{"compound": "ordered InP0.25As0.75", "space_group": "Pmm2", "system": "under biaxial strain of +2.4% in the (001) plane", "method": "PBEsol", "energy relative to the unstrained cell [meV/atom]": 6.708, "mean in-plane stress, positive in tension [GPa]": 1.646}
{"compound": "ordered Hf0.25Zr0.75N", "space_group": "P4/mmm", "system": "(001) in-plane biaxial strain of +2.4%, no out-of-plane cell relaxation", "method": "PBE", "remark": "doubtful", "energy relative to the unstrained cell [meV/atom]": 24.43}
{"compound": "ordered InSe0.5S0.5", "space_group": "Pmn21", "system": "under biaxial strain of -0.8% in the (001) plane", "method": "MACE-MPA-0 (machine-learned potential)", "energy relative to the unstrained cell [meV/atom]": 0.437, "mean in-plane stress, positive in tension [GPa]": -0.333}
{"compound": "ordered Ba0.5Sr0.5ZrO3", "space_group": "Amm2", "system": "under biaxial strain of -1.5% in the (100) plane", "method": "rigid-ion Morse (force field)", "remark": "doubtful", "energy relative to the unstrained cell [meV/atom]": 9.482, "mean in-plane stress, positive in tension [GPa]": -7.234}
{"compound": "Ti2CN", "space_group": "R-3m", "system": "+3% biaxial strain in the (0001) plane", "method": "GFN1-xTB (tight binding)", "energy relative to the unstrained cell [meV/atom]": 23.21, "mean in-plane stress, positive in tension [GPa]": 12.18}
{"compound": "cristobalite-type BAsO4", "space_group": "I-4", "system": "under biaxial strain of +1% in the (110) plane", "method": "LDA", "energy relative to the unstrained cell [meV/atom]": 0.912, "mean in-plane stress, positive in tension [GPa]": 1.314}
{"compound": "Mg3N2O8", "space_group": "P21/c", "system": "[001] axis strained by +2%, remaining dimensions unchanged", "method": "PET-OMAD-S (machine-learned potential)", "energy relative to the unstrained cell [meV/atom]": 1.765, "uniaxial stress, positive in tension [GPa]": 2.647}
{"compound": "Mo2Fe", "space_group": "Fmmm", "system": "+1% uniaxial strain along [001]", "method": "PET-OMat-S (machine-learned potential)", "energy relative to the unstrained cell [meV/atom]": 0.770, "uniaxial stress, positive in tension [GPa]": 1.710}
{"compound": "Ge4SSeTe2", "system": "sheet, +0.8% biaxial strain in its plane", "method": "rev-vdW-DF2", "energy relative to the unstrained cell [meV/atom]": 0.900, "mean in-plane stress, positive in tension [N/m]": 0.831}
{"compound": "ordered PtGe0.5Si0.5", "space_group": "Pmc21", "system": "under biaxial strain of -1.5% in the (001) plane", "method": "MACE-MPA-0 (machine-learned potential)", "energy relative to the unstrained cell [meV/atom]": 5.005, "mean in-plane stress, positive in tension [GPa]": -3.378}
{"compound": "RhCoAs", "space_group": "Pnma", "system": "[010] axis strained by +3.6%, remaining dimensions unchanged", "method": "PBE", "remark": "doubtful", "energy relative to the unstrained cell [meV/atom]": 13.44}
{"compound": "RbAuSe", "space_group": "Cmcm", "system": "+4.5% biaxial strain in the (001) plane, other dimensions held", "method": "r2SCAN", "energy relative to the unstrained cell [meV/atom]": 12.65, "mean in-plane stress, positive in tension [GPa]": 1.172}
{"compound": "ordered Ta0.25Nb0.75N", "space_group": "Pmm2", "system": "(001) in-plane biaxial strain of +4.5%, no out-of-plane cell relaxation", "method": "PBEsol", "energy relative to the unstrained cell [meV/atom]": 104.2, "mean in-plane stress, positive in tension [GPa]": 31.72}
{"compound": "NaZnAs", "space_group": "P4/nmm", "system": "under biaxial strain of +1.5% in the (001) plane", "method": "LDA", "energy relative to the unstrained cell [meV/atom]": 3.130, "mean in-plane stress, positive in tension [GPa]": 1.703}
{"compound": "ordered ZnGa0.5Al1.5O4", "space_group": "Cm", "system": "+3% uniaxial strain parallel to [010]", "method": "MACE-MPA-0 (machine-learned potential)", "energy relative to the unstrained cell [meV/atom]": 4.223, "uniaxial stress, positive in tension [GPa]": 4.310}
{"compound": "PtPdSi", "space_group": "Amm2", "system": "+1.6% biaxial strain in the (001) plane", "method": "PET-MAD-S 1.6 (machine-learned potential)", "energy relative to the unstrained cell [meV/atom]": 3.615, "mean in-plane stress, positive in tension [GPa]": 2.435}
{"compound": "Ti6GaAs", "space_group": "P-6m2", "system": "(0001) in-plane biaxial strain of +2%, no out-of-plane cell relaxation", "method": "PBEsol", "remark": "doubtful", "energy relative to the unstrained cell [meV/atom]": 9.430}
{"compound": "cubic LaAlO3", "space_group": "Pm-3m", "system": "-2% uniaxial strain parallel to [110]", "method": "PBE", "energy relative to the unstrained cell [meV/atom]": 4.728, "uniaxial stress, positive in tension [GPa]": -6.924}
{"compound": "Li6MgF8", "space_group": "Fm-3m", "system": "-2% biaxial strain in the (110) plane", "method": "PET-MAD-S 1.6 (machine-learned potential)", "energy relative to the unstrained cell [meV/atom]": 3.196, "mean in-plane stress, positive in tension [GPa]": -2.937}
{"compound": "Pb6ZnSe7", "space_group": "R-3m", "system": "+2.4% uniaxial strain parallel to [0001]", "method": "PBEsol", "energy relative to the unstrained cell [meV/atom]": 2.266, "uniaxial stress, positive in tension [GPa]": 1.159}
{"compound": "Ge2N2O", "space_group": "Cmc21", "system": "under biaxial strain of +0.8% in the (001) plane", "method": "PBEsol", "energy relative to the unstrained cell [meV/atom]": 0.864, "mean in-plane stress, positive in tension [GPa]": 1.561}
{"compound": "HfPtS4", "space_group": "P2/m", "system": "under biaxial strain of -1.2% in the (100) plane", "method": "SevenNet-0+D3(BJ) (machine-learned potential)", "energy relative to the unstrained cell [meV/atom]": 2.082, "mean in-plane stress, positive in tension [GPa]": -1.489}
{"compound": "CdZnO2", "space_group": "P3m1", "system": "-2.25% biaxial strain in the (0001) plane, other dimensions held", "method": "PBE", "energy relative to the unstrained cell [meV/atom]": 10.37, "mean in-plane stress, positive in tension [GPa]": -5.316}
{"compound": "zinc-blende GaAs", "space_group": "F-43m", "system": "+1.6% uniaxial strain parallel to [110]", "method": "bond-order (force field)", "energy relative to the unstrained cell [meV/atom]": 1.926, "uniaxial stress, positive in tension [GPa]": 1.701}
{"compound": "ordered Ba0.5Ca0.5Hf0.5Ti0.5O3", "space_group": "I-4", "system": "under biaxial strain of -1.5% in the (001) plane", "method": "MACE-MPA-0 (machine-learned potential)", "energy relative to the unstrained cell [meV/atom]": 5.365, "mean in-plane stress, positive in tension [GPa]": -4.377}
{"compound": "Bi3SbTe6", "space_group": "Pm", "system": "+1.2% uniaxial strain parallel to [100]", "method": "GFN1-xTB (tight binding)", "energy relative to the unstrained cell [meV/atom]": 0.573, "uniaxial stress, positive in tension [GPa]": 0.495}
{"compound": "KCaCO3F", "space_group": "P-6m2", "system": "(0001) in-plane biaxial strain of +2%, no out-of-plane cell relaxation", "method": "r2SCAN", "energy relative to the unstrained cell [meV/atom]": 4.038, "mean in-plane stress, positive in tension [GPa]": 2.614}
{"compound": "gray antimony (Sb)", "system": "under biaxial strain of +1% in the (0001) plane", "method": "PBE", "energy relative to the unstrained cell [meV/atom]": 1.661, "mean in-plane stress, positive in tension [GPa]": 0.871}
{"compound": "LaCr2BO6", "space_group": "R32", "system": "+1.5% [1-100]/[0001] shear strain", "method": "MACE-MPA-0 (machine-learned potential)", "energy relative to the unstrained cell [meV/atom]": 0.254, "shear stress [GPa]": 0.491}
{"compound": "Cr3Si", "space_group": "Fm-3m", "system": "under biaxial strain of +1% in the (110) plane", "method": "MACE-MPA-0 (machine-learned potential)", "energy relative to the unstrained cell [meV/atom]": 1.940, "mean in-plane stress, positive in tension [GPa]": 2.675}
{"compound": "Sn2GeSi2", "space_group": "Imm2", "system": "-1.2% uniaxial strain along [100]", "method": "PET-OMAD-S (machine-learned potential)", "energy relative to the unstrained cell [meV/atom]": 0.764, "uniaxial stress, positive in tension [GPa]": -0.787}
{"compound": "WS2", "system": "sheet, +2.4% biaxial strain in its plane", "method": "PBEsol", "energy relative to the unstrained cell [meV/atom]": 17.28, "mean in-plane stress, positive in tension [N/m]": 4.081}